benzotriazole adsorbed on bare Ir(111), adsorbed as the whole molecule, 0.98 per square nanometre | vdW-DF2 (remark: the same calculation in r2SCAN+rVV10 missed its lab check) | binding energy to the surface (negative if bound) -0.16 eV
SiH3(NMe2) adsorbed on aminated monoclinic HfO2(001), with 3.8 bridging NH2 and 3.8 bridging OH per nm², adsorbed as the whole molecule, 0.95 per square nanometre | r2SCAN+rVV10 (remark: not checked against measurements; the surface is metastable, as it has a lower form) | binding energy to the surface (negative if bound) -0.59 eV
Al(CH3CH(CH3)O)Cl2 adsorbed on Al-terminated γ-TiAl(110) | r2SCAN+rVV10//rev-vdW-DF2 (remark: the same calculation in rev-vdW-DF2 missed its lab check; the slab's lower magnetic state isn't used) | ΔE_ads (negative for stable adsorption) -2.80 eV | E_form (ref. Al(s), CH₄(g), H₂O(g), HCl(g), H₂(g)) -3.33 eV
H₂Se adsorbate on NH₂/NH-terminated β-Si₃N₄(0001) (6.0 NH₂ nm⁻², 6.0 NH nm⁻²), adsorbed as the whole molecule, 0.67 per square nanometre | ωB97M-V//r2SCAN+rVV10 (remark: not checked against measurements; at best metastable, as a reacted form is lower in r2SCAN+rVV10) | binding energy to the surface (negative if bound) -0.30 eV
SiH2Cl2 adsorbed on Si/Ti-terminated C54-TiSi2(131) (axes a < b < c) | r2SCAN+rVV10//rev-vdW-DF2 (remark: the same calculation in rev-vdW-DF2 missed its lab check; some starts fell apart, so it may be short-lived) | ΔE_ads (negative for stable adsorption) -1.66 eV | ΔEf (vs. HCl(g), SiH₄(g), H₂(g)) -3.33 eV
acetylacetone (enol) adsorbed on a free monolayer of MoS2, adsorbed as the whole molecule, 0.72 per square nanometre | RPBE-D3//r2SCAN+rVV10 (remark: not checked against measurements) | binding energy to the surface (negative if bound) -0.55 eV
hexafluorobutadiene adsorbed on Si(111), with one CH3 on each top Si atom, adsorbed as the whole molecule, 0.87 per square nanometre | r2SCAN+rVV10 (remark: not checked against measurements) | binding energy to the surface (negative if bound) -0.37 eV
OH on TiN(111) capped by 1 ML O in the N lattice sites of the next layer, adsorbed as the whole molecule, 1.08 per square nanometre | RPBE (remark: not checked against measurements; an idealized termination; a bond of the surface opens) | binding energy to the surface (negative if bound) -3.78 eV
CH3 adsorbed on Mo(110) precovered with 12.5 C per nm², 1.12 nm² cell | r2SCAN+rVV10//rev-vdW-DF2 (remark: the same calculation in rev-vdW-DF2 missed its lab check on clean surfaces; the surface itself rearranges; the layer rearranges into a lower form than its reference; an adsorbed state may be short-lived; may include a further rebuilding of the surface) | ΔE_ads (negative for stable adsorption) -2.75 eV | shift in adsorption energy vs. the clean surface (positive if weaker) -0.10 eV
SiH₂Br₂ surface species on tetragonal MoSi₂(110) with Mo and Si in the outermost layer | rev-vdW-DF2 (remark: this method missed its lab check; a pose with a barely broken bond is lower; some starts fell apart, so it may be short-lived) | ΔE_ads (negative for stable adsorption) -2.05 eV | ΔEf (vs. HBr(g), SiH₄(g), H₂(g)) -3.57 eV
H₂O(ads) on bare β-phase Ga₂O₃(010), adsorbed as the whole molecule, 0.73 per square nanometre | r2SCAN+rVV10 (remark: the surface is metastable, as it has a lower form) | binding energy to the surface (negative if bound) -1.75 eV
SiH₃I(ads) on Mo₃Si(110) with Si termination | rev-vdW-DF2 (remark: this method missed its lab check; some starts fell apart, so it may be short-lived) | ΔE_ads (negative for stable adsorption) -1.72 eV | ΔEf (vs. SiH₄(g), HI(g), H₂(g)) -2.38 eV
CH3 adsorbed on Si-terminated NiSi2(111) | r2SCAN+rVV10//rev-vdW-DF2 (remark: the same calculation in rev-vdW-DF2 missed its lab check) | ΔE_ads (negative for stable adsorption) -2.71 eV | ΔEf [CH₄(g)/H₂(g) reference] -0.36 eV
HNMe2 adsorbed on Co(0001), with a full layer of H in fcc hollows, coverage 1.19 per nm², intact | r2SCAN+rVV10 (remark: not checked against measurements; at best metastable, as a reacted form is lower in r2SCAN+rVV10) | binding energy to the surface (negative if bound) -0.51 eV
(3-dimethylaminopropyl)dimethylindium adsorbed on hydroxylated wurtzite ZnO(0001), with 5.6 bridging OH per nm², adsorbed as the whole molecule, 0.92 per square nanometre | r2SCAN+rVV10 (remark: not checked against measurements; partly dissociated, with a bond stretched by over 18%; the slab has an unscreened polarization field; a bond of the surface opens) | binding energy to the surface (negative if bound) -1.94 eV
Et2O adsorbed on bare Cu(111), adsorbed as the whole molecule, 1.14 per square nanometre | r2SCAN+rVV10 (remark: this method missed its lab check) | binding energy to the surface (negative if bound) -0.72 eV